CaV₂O₄ (#70) / r²SCAN+U / vibrational free energy (50 K): 68 meV/atom / vibrational free energy (100 K): 67 meV/atom / vibrational free energy (200 K): 60 meV/atom / vibrational free energy (298 K): 47 meV/atom / vibrational free energy (600 K): -32 meV/atom / vibrational free energy (1000 K): -191 meV/atom
AuSbF₆ (#225) / DFT (r2SCAN) (remark: has imaginary modes) / electronic permittivity: 2.47 / refractive index: 1.57 / birefringence: 0.000 / reflectance below the gap: 0.049 / electronic polarisability: 13.1 Å³ per formula unit / highest polar longitudinal frequency: 645 cm-1
Cu₂InGaTe₄ (#82), 300 K / r²SCAN+rVV10 / frequency below which heat is carried (50%): 31 cm-1 / frequency below which heat is carried (90%): 70 cm-1
Bi₃InS₆ (#36), conduction electrons / r²SCAN + spin-orbit coupling (remark: The undoped crystal's own electrons and holes change the coefficient by 10 μV/K or more up to 10¹⁸ per cm³ at 900 K, and the second set's often at heavier doping and lower temperature too. Those values hang on the gap, and on giving electrons and holes the same relaxation time. r2SCAN usually makes a gap too narrow. HSE06 gives these bands a gap of 1.46 eV) / highest power factor over relaxation time (300 K): 7.4 ×10¹⁰ W/(m K² s) / highest power factor over relaxation time (600 K): 15 ×10¹⁰ W/(m K² s) / highest power factor over relaxation time (900 K): 20 ×10¹⁰ W/(m K² s)